Within PET-OMAD-S (machine-learned potential), InAl₂P₂As (No. 44) is found to have an elastic Debye temperature of 360.2 K.